Computed values

We ran rev-vdW-DF2 on an individual zinc atom on otherwise adsorbate-free NiSi(010) (Pnma indexing, smallest lattice constant b) (remark: the same calculation in r2SCAN+rVV10 missed its lab check on barriers; probably depends on the cell's size; the thin slab distorts; the surface is metastable, as it has a lower form) and found that its hopping barrier along the easiest diffusion direction is 0.289 eV and its hopping diffusion barrier along the second easiest direction is 0.831 eV.
We ran DFT-PBEsol on one Au adatom on hydroxyl-covered α-Al2O3(0001) with a bridging OH coverage of 15.3 per nm² (remark: the same calculation in r2SCAN+rVV10 missed its lab check on barriers) and found that its hopping barrier along the easiest diffusion direction is 0.419 eV and its hopping diffusion barrier along the second easiest direction is 0.589 eV.
We ran RPBE on a single B adatom on Ta(110) (remark: the same calculation in r2SCAN+rVV10 missed its lab check on barriers) and found that its hopping barrier along the easiest diffusion direction is 1.071 eV.
When Pb/Ru(0001) (single adatom, 1 ML H in fcc hollows) is calculated with rev-vdW-DF2 (remark: the same calculation in r2SCAN+rVV10 missed its lab check on barriers), the hopping barrier along the easiest diffusion direction is 0.043 eV.
When a single Pt adatom on Ti(0001) under 1.5% of biaxial compression is calculated with RPBE (remark: not checked against measurements), the hopping barrier along the easiest diffusion direction is 0.236 eV.
We ran RPBE on a single Ag adatom on TiN(111), with a full layer of NH in the places of the next N (remark: the same calculation in r2SCAN+rVV10 missed its lab check on barriers; an idealized termination) and found that its hopping barrier along the easiest diffusion direction is 0.014 eV.
When V on graphene (one adsorbed atom) is calculated with DFT-PBEsol (remark: the same calculation in r2SCAN+rVV10 missed its lab check on barriers; a closer site of lower spin may have been missed), the hopping barrier along the easiest diffusion direction is 0.368 eV.
When an isolated Ti adatom on Mo(110) under 3% biaxial tensile strain is calculated with r²SCAN+rVV10 (remark: not checked against measurements), the hopping barrier along the easiest diffusion direction is 0.366 eV.
When a Mn adatom on Mg(0001) is calculated with r²SCAN+rVV10 (remark: this method missed its lab check on barriers), the hopping barrier along the easiest diffusion direction is 0.015 eV.
We ran DFT-PBEsol on a single Ir atom adsorbed on monolayer 1T-SnS2 (remark: the same calculation in r2SCAN+rVV10 missed its lab check on barriers) and found that its hopping barrier along the easiest diffusion direction is 2.267 eV.
When a single Pt adatom on Cu(110) under 3% of biaxial compression is calculated with DFT-PBEsol (remark: not checked against measurements; the adatom is metastable, as it's lower once it enters or rearranges the surface), the hopping barrier along the easiest diffusion direction is 0.487 eV, the hopping diffusion barrier along the second easiest direction is 2.060 eV and the exchange-mechanism migration barrier of the adatom at the surface is 0.172 eV.
We ran DFT-PBEsol on the Cu monomer on a monolayer of Ru strained pseudomorphically to Pt(111) (remark: not checked against measurements; the added element's arrangement is assumed) and found that its hopping barrier along the easiest diffusion direction is 0.195 eV.
We ran DFT-PBEsol on a single B atom adsorbed on monolayer 1T-ZrS2 (remark: the same calculation in r2SCAN+rVV10 missed its lab check on barriers) and found that its hopping barrier along the easiest diffusion direction is 0.873 eV.
We ran HSE06//r²SCAN+rVV10 on isolated Co_ad on H:Si(100)-(2×1) (one Si–H bond per dimer atom) (remark: the same calculation in r2SCAN+rVV10 missed its lab check on barriers; it lies within the top layers, so is no ordinary adatom; the saddle lies beneath the surface) and found that its hopping barrier along the easiest diffusion direction is 0.608 eV.
When a single Pd atom adsorbed on monolayer WSe2 is calculated with HSE06//r²SCAN+rVV10 (remark: the same calculation in r2SCAN+rVV10 missed its lab check on barriers), the hopping barrier along the easiest diffusion direction is 0.229 eV.
When a single In adatom on bare cubic TaN(100), distorted is calculated with RPBE (remark: the same calculation in r2SCAN+rVV10 missed its lab check on barriers; a soft, vacancy-free slab, unlike the real crystal), the hopping barrier along the easiest diffusion direction is 0.259 eV and the hopping diffusion barrier along the second easiest direction is 0.347 eV.
When a Sb adatom on Pd(111) is calculated with RPBE (remark: the same calculation in r2SCAN+rVV10 missed its lab check on barriers; the slab's magnetism may be an artefact), the hopping barrier along the easiest diffusion direction is 0.120 eV.
We ran r²SCAN+rVV10 on one adsorbed Au atom on the bare (110) surface of RuO2 (remark: this method missed its lab check on barriers; the slab's magnetism may be an artefact) and found that its hopping barrier along the easiest diffusion direction is 0.325 eV.
We ran r²SCAN+rVV10 on an isolated Co adatom on Al(111) with 25% Ga in the top layer (remark: not checked against measurements; the adatom is metastable, as it's lower once it enters or rearranges the surface; functionals disagree on its spin; the added element's arrangement is assumed) and found that its hopping barrier along the easiest diffusion direction is 0.154 eV and its exchange-mechanism migration barrier of the adatom at the surface is 0.135 eV.
When a single Pt atom adsorbed on W(110) at a biaxial strain of −3% is calculated with r²SCAN+rVV10 (remark: not checked against measurements), the hopping barrier along the easiest diffusion direction is 0.693 eV.
We ran HSE06//r²SCAN+rVV10 on a single Ni atom adsorbed on monolayer MoSe2 (remark: the same calculation in r2SCAN+rVV10 missed its lab check on barriers) and found that its hopping barrier along the easiest diffusion direction is 0.889 eV.
When a single W adatom on Ir(111) under 3% of biaxial tension is calculated with RPBE (remark: not checked against measurements), the hopping barrier along the easiest diffusion direction is 0.671 eV.
When a single Mn adatom on Rh(111) under 3% of biaxial compression is calculated with r²SCAN+rVV10 (remark: not checked against measurements; the slab's magnetism may be an artefact), the hopping barrier along the easiest diffusion direction is 0.095 eV.
When one adsorbed Pt atom on the bare (110) surface of RuAl is calculated with RPBE (remark: the same calculation in r2SCAN+rVV10 missed its lab check on barriers), the hopping barrier along the easiest diffusion direction is 0.519 eV.